{"formula": "rhombohedral Zn₂SnHfO₆", "sg": "#146", "xc": "GGA-PBE", "ΔH_f [eV atom⁻¹]": -2.04}
{"formula": "orthorhombic ordered Ga₀.₆Al₀.₄Sb", "sg": "#44", "xc": "GGA-PBEsol", "atomic volume [Å3/atom]": 28.9}
{"formula": "hexagonal Li₉Pb₄", "sg": "#194", "xc": "MACE-MPA-0 (machine-learned potential)", "shear modulus (VRH average) [GPa]": 11.27, "Young's modulus (Voigt–Reuss–Hill average) [GPa]": 29.25, "elastic modulus C11 [GPa]": 41.37, "elastic modulus C12 [GPa]": 22.34, "elastic modulus C13 [GPa]": 7.44, "elastic modulus C33 [GPa]": 59.67}
{"formula": "orthorhombic TiIrCoAl", "sg": "#47", "xc": "GGA-PBEsol", "calculated density [g/cc]": 10.27, "average nearest-neighbor distance [Å]": 2.566, "unit-cell parameter a [Å]": 2.972, "lattice parameter b [Å]": 4.183, "c lattice constant [Å]": 4.238, "mean distance d_avg of the 8 nearest atoms from the Ir site [Å]": 2.577}
{"formula": "trigonal ordered Ga₀.₅Al₀.₅P", "sg": "#156", "case": "at 6 GPa", "xc": "GFN1-xTB (tight binding)", "remark": "without LO-TO splitting", "highest-frequency Γ mode without LO–TO splitting [cm-1]": 444}
{"formula": "HfTa2C3", "sg": "P-3m1", "xc": "MACE-MPA-0 (machine-learned potential)", "atomic volume [Å3/atom]": 11.5}
{"formula": "cubic platinum monogermanide (PtGe)", "sg": "#216", "case": "at the lattice parameters of SnGe", "xc": "GGA-PBEsol", "remark": "without LO-TO splitting", "highest-frequency Γ mode without LO–TO splitting [cm-1]": 112}
{"formula": "tetragonal VHfCN", "sg": "#123", "xc": "GGA-PBE", "average DOS within approximately ±0.2 eV of the Fermi level [states/eV per atom]": 0.659, "average Fermi velocity [10⁵ m/s]": 4.182, "spin polarization around the Fermi energy [%]": 11.07, "shear modulus (VRH average) [GPa]": 174.0, "Young's modulus (Voigt–Reuss–Hill average) [GPa]": 424.9, "elastic modulus C11 [GPa]": 436.8}
{"formula": "MoSe2", "case": "sheet, +1% biaxial strain in its plane", "xc": "revPBE", "total energy per atom referenced to zero strain [meV atom⁻¹]": 2.275, "avg. in-plane σ_2D (tension > 0) [N/m]": 1.245}
{"formula": "tungsten disulfide (WS₂)", "case": "two-dimensional crystal, uniaxial strain of +3% parallel to the shortest primitive vector", "xc": "GFN1-xTB (tight binding)", "lowest ω_opt(Γ) (< 0 if imaginary) [cm-1]": 299.3}
{"formula": "Sn4S7Te", "sg": "R3m", "xc": "SevenNet-l3i5 (machine-learned potential)", "ΔH_f [eV atom⁻¹]": -0.33}
{"formula": "monoclinic indium monosulfide (InS)", "sg": "#12", "case": "biaxially strained by +0.5% in the (001) plane", "xc": "PBE+D3(BJ)", "m_h* (harmonic average over directions) [m0]": 0.307, "total energy per atom referenced to zero strain [meV atom⁻¹]": 0.303, "mean in-plane normal stress in the tension-positive convention [GPa]": 0.427}